Calculated properties

Formula; Space group; Case; lab value; Functional; Remark; Result
Ba2Zn7In; C222; Sr atom occupying a Ba lattice site (Sr_{Ba}), 1-in-6 replacement; -; DFT (r2SCAN); -; density of states within about 0.4 eV of the Fermi level 0.535 states/eV per atom
Ba2F2BrI; P4mm; neutral F self-interstitial (F_{i}), 24-atom supercell, elemental reference states; -; DFT (r2SCAN); -; defect formation energy -1.1 eV
CsHO; Cmc2_1; -; -; DFT (r2SCAN); -; bulk modulus 22 GPa
MgSc3Ru2; P4/mmm; -; -; DFT (r2SCAN); -; volume 19 Å³ per atom
anatase (titanium dioxide); -; -; formation enthalpy -3.246 eV/atom (anatase, 298 K); DFT (r2SCAN); -; energy of formation -3.4 eV per atom
NiAu2In; I4/mmm; -; -; DFT (LDA); -; "density of states within about 0.2 eV of the Fermi level 0.500 states/eV per atom; mean Fermi velocity 7.645 10⁵ m/s"
RuCo2Ni; R3m; -; -; DFT (PBEsol); -; "longitudinal speed of sound in a polycrystal 6.353 km/s; transverse speed of sound in a polycrystal 3.418 km/s; elastic Debye temperature 506.3 K"
TiAl3-type VPt3; -; Fe atom occupying a vanadium lattice site (Fe_{V}), 1-in-9 replacement; -; DFT (PBEsol); -; substitution energy 1.3 eV
La2Al4Sn3Si; Amm2; -; -; hybrid DFT (HSE06); doubtful: the cell and its end members may not have kept one structure; energy of mixing from LaAl2Si2 and LaAl2Sn2 in the I4/mmm structure 10.24 meV/atom
V3Mo4; I4/mmm; -; -; MACE-MPA-0 (machine-learned potential); -; lowest optical phonon at the zone centre (negative if imaginary) 82.30 cm⁻¹
GeBi2Se4; Cm; -; -; r2SCAN+rVV10; -; volume 27 Å³ per atom
TiSnS2Se2; P3m1; P substituting for Se (site 3 of 4), 1 in 16; -; optB86b-vdW; doubtful: it includes the strain energy of another functional's geometry; substitution energy 1.3 eV